BC2ScZr in No. 63 by PBEsol => formation energy -0.68 eV/atom
Na2SeO3 in P321 by PBEsol (remark: doubtful) => formation energy -1.46 eV/atom [measured: Na2SeO3 (P21/c): formation enthalpy -958.6 kJ/mol (298 K)]
AlIn2N5ScY in No. 44 by SevenNet-l3i5 (machine-learned potential) => formation energy -0.76 eV/atom
Al3As3InP in No. 25 by PBE => formation energy -0.44 eV/atom
AuCuIn8Mn2 in No. 89 by PBE (remark: not the ground state) => formation energy 0.02 eV/atom
CdHg2Se3Te3Zn3 in No. 157 by PET-OMAD-S+D3(BJ) (machine-learned potential) => formation energy -0.25 eV/atom
Ge5MoSiW2 in No. 5 by LAK (remark: doubtful: it includes the strain energy of another functional's geometry) => formation energy 0.19 eV/atom
LaBi3Al4O12 in Im-3m by PBEsol => formation energy -2.48 eV/atom
ordered HgSe0.5Te0.5 in No. 156 by SCAN (remark: doubtful: it includes the strain energy of another functional's geometry) => formation energy -0.17 eV/atom
InSSbSeTe, nanosheet by r2SCAN (remark: doubtful: it includes the strain energy of another functional's geometry) => formation energy -0.40 eV/atom
ordered In0.5Al0.5As in No. 156 by MACE-MPA-0+D3(BJ) (machine-learned potential) => formation energy -0.27 eV/atom
Hf6ZrN7 in C2/m by SevenNet-l3i5 (machine-learned potential) => formation energy -1.78 eV/atom
HfSn2GeO8 in P-1 by LDA => formation energy -2.49 eV/atom
Hg2MgTe3 in No. 119 by PBE (remark: doubtful: it includes the strain energy of another functional's geometry) => formation energy -0.39 eV/atom
ordered In0.5Ga0.5Se in No. 160 by PET-MAD-S 1.6+D3(BJ) (machine-learned potential) => formation energy -0.65 eV/atom
6R-calcium digermanide in No. 166 by PBEsol => formation energy -0.52 eV/atom
NaCl-type barium monoxide by r2SCAN+D3(BJ) (remark: doubtful: it includes the strain energy of another functional's geometry) => formation energy -2.77 eV/atom [measured: formation enthalpy -133.4 kcal/mol (rock-salt, 298 K)]
ordered Ta0.5Nb0.5P in No. 44 by PBEsol => formation energy -1.07 eV/atom
GaSe in P-6m2, sheet, 1 layer by PBE+D3(BJ) => formation energy -0.51 eV/atom
HfS10Sn4 in No. 12, nanosheet, 1-layer slab by LDA (remark: doubtful: it includes the strain energy of another functional's geometry) => formation energy -0.66 eV/atom
Ge3Sn3N8 in C2 by PET-MAD-S 1.6 (machine-learned potential) => formation energy 0.07 eV/atom
Ge2Li2NbO10Ta in No. 11 by PBE => formation energy -2.30 eV/atom
BiGaIn2O6 in No. 146 by SevenNet-0 (machine-learned potential) => formation energy -1.54 eV/atom
ordered Si0.5Ge0.5 in No. 38 by LDA (remark: doubtful: it includes the strain energy of another functional's geometry) => formation energy 0.03 eV/atom